- the gas-phase ion-pair formation e⁻ + FeCl2(CO)4 → FeCl2(CO)3⁻ + CO⁺ + e⁻: B2GP-PLYP-D3(BJ)//ωB97X-D3(BJ) (remark: not checked against measurements; spin-contaminated) thermochemical threshold energy at 0 K 12.08 eV
- gas-phase dissociative ionization e⁻ + PH2Me → PHMe + H⁺ + 2 e⁻: r2SCAN-D4//ωB97X-D3(BJ) (remark: not checked against measurements) thermochemical threshold energy at 0 K 16.88 eV
- the gas-phase dissociative ionization e⁻ + MnCl(CO)4 → MnCl(CO)3 + CO⁺ + 2 e⁻: r2SCAN-D4//ωB97X-D3(BJ) (remark: not checked against measurements) thermochemical threshold energy at 0 K 14.95 eV
- reaction GeF$_{3}$(OH)(g) + e⁻ → GeF$_{2}$(OH)⁺(g) + F⁻(g) + e⁻: r2SCAN-D4//ωB97X-D3(BJ) (remark: not checked against measurements) thermochemical threshold energy at 0 K 11.25 eV
- reaction AlCl$_{2}$(g) + e⁻ → AlCl⁺(g) + Cl⁻(g) + e⁻: PBE0-D3(BJ)//ωB97X-D3(BJ) (remark: not checked against measurements) thermochemical threshold energy at 0 K 8.72 eV
- gas-phase dissociative electron attachment e⁻ + (SiMe2OMe)2O → (CH3)2SiOSi(CH3)2OCH3⁻ + OCH3, parent molecule: 1,3-dimethoxytetramethyldisiloxane: B2GP-PLYP-D3(BJ)//ωB97X-D3(BJ) (remark: not checked against measurements) thermochemical threshold energy at 0 K 4.18 eV
- electron-impact fragmentation of CF$_{3}$CH$_{2}$OH gas into a rearranged OCH$_{2}$CF$_{3}$⁺ cation and the atomic anion H⁻, parent molecule: 2,2,2-trifluoroethanol: CCSD(T)//ωB97X-D3(BJ) (remark: not checked against measurements) thermochemical threshold energy at 0 K 11.62 eV
- the gas-phase dissociative ionization e⁻ + WHCl → WCl + H⁺ + 2 e⁻: B2GP-PLYP-D3(BJ)//ωB97X-D3(BJ) (remark: not checked against measurements) thermochemical threshold energy at 0 K 16.54 eV